Simulation summary

## GaAl2P2N [Imm2]
DFT (PBEsol) results
longitudinal sound speed in the polycrystalline material: 7.414 km s⁻¹
aggregate shear-wave velocity V_S: 4.099 km s⁻¹
Debye temperature from elastic wave velocities: 532.0 K

## Al2BAs2Sb [Imm2]
DFT (PBEsol) results
longitudinal sound speed in the polycrystalline material: 5.715 km s⁻¹
aggregate shear-wave velocity V_S: 3.300 km s⁻¹
Debye temperature from elastic wave velocities: 394.2 K

## Ca4Po3Te [Pm-3m]
DFT (PBEsol) results
longitudinal sound speed in the polycrystalline material: 3.421 km s⁻¹
aggregate shear-wave velocity V_S: 1.987 km s⁻¹
Debye temperature from elastic wave velocities: 204.7 K

## Al2BIr6 [Fm-3m]
PET-MAD-S 1.6 (machine-learned potential) results
longitudinal sound speed in the polycrystalline material: 5.126 km s⁻¹
aggregate shear-wave velocity V_S: 2.722 km s⁻¹
Debye temperature from elastic wave velocities: 379.6 K

## HfO8Si2Th [I-4m2]
DFT (PBEsol) results
longitudinal sound speed in the polycrystalline material: 6.624 km s⁻¹
aggregate shear-wave velocity V_S: 3.368 km s⁻¹
Debye temperature from elastic wave velocities: 490.6 K

## Co2MnPd [P4mm]
DFT (PBEsol) results
longitudinal sound speed in the polycrystalline material: 5.617 km s⁻¹
aggregate shear-wave velocity V_S: 2.926 km s⁻¹
Debye temperature from elastic wave velocities: 422.7 K

## Pt3Pd3Ag3In2Ga [Cmm2]
DFT (r2SCAN) results
longitudinal sound speed in the polycrystalline material: 3.993 km s⁻¹
aggregate shear-wave velocity V_S: 1.826 km s⁻¹
Debye temperature from elastic wave velocities: 241.6 K

## As5BGaIn3 [Cm]
MACE-MPA-0 (machine-learned potential) results
longitudinal sound speed in the polycrystalline material: 4.145 km s⁻¹
aggregate shear-wave velocity V_S: 2.120 km s⁻¹
Debye temperature from elastic wave velocities: 241.7 K